formula & space group & system & method & remark & result \\
\hline
ruthenium monosilicide (RuSi) & Pm$\bar{3}$m & under uniaxial tension along [210], all other stress components relaxed & r²SCAN & - & volumetric strain at a tensile strain of 1% 0.4 %; volumetric strain at a tensile strain of 2.5% 1.0 %; volumetric strain at a tensile strain of 5% 2.3 % \\
indium gallium zinc oxide (ZnInGaO$_{4}$) & R3m & vanadium replacing Ga, ordered host, 1×10²⁰ defects per cm³ in charge state +2, excluding free-carrier scattering & PBEsol (partly with r²SCAN force constants) + T-matrix and Boltzmann transport & the same calculation in r2SCAN missed its lab check on dopants that give free carriers; the defect's scattering is probably a little low; the real, disordered material conducts heat much less well & mean phonon-defect scattering rate at 0.5 THz (force-constant perturbation only) 0.011 ns⁻¹ \\
wurtzite CdS (P63mc) with Br on 1.39% of the S sites (2.8×10²⁰ cm⁻³) & - & periodic array of neutral dopants, at the undoped r2SCAN+rVV10 lattice, no spin-orbit coupling & r²SCAN & the same calculation in HSE06 missed its lab check & calculated bandgap shift of the undoped host with the same number of added electrons and a uniform compensating background -0.008 eV; optical gap widening in a charged cell of the undoped host with as many extra electrons and a uniform positive background 0.762 eV; optical effective mass m*$_{opt}$ of the dopant-free host with as many extra electrons and a uniform neutralizing background 0.304 m_0; bare plasma frequency ω$_{p}$ of the dopant-free host with equally many electrons in jellium 1.12 eV \\
thermal atomic layer deposition of Mo$_{5}$Si$_{3}$ from MoCl$_{5}$ followed by SiH$_{3}$CH$_{3}$ on the Si-terminated Mo$_{5}$Si$_{3}$(110) surface & - & doses: 10 Pa for 2 s then 100 Pa for 10 s, with 5 s purges & a mean-field microkinetic model on RPBE//rev-vdW-DF2 (worse than guessing on published processes) & this model missed its lab check; some by-products' volatility is assumed; saturation is unsure, as dense layers rebuild the surface; no growth of Mo5Si3, with solid C favoured; that may be false, as this functional puts deposition too far uphill & net Mo deposition per ALD cycle at 100 °C 0.00 atoms/nm²; net Si deposition per ALD cycle at 100 °C 0.00 atoms/nm²; net Mo deposition per ALD cycle at 300 °C 0.00 atoms/nm²; net Si deposition per ALD cycle at 300 °C 0.00 atoms/nm² \\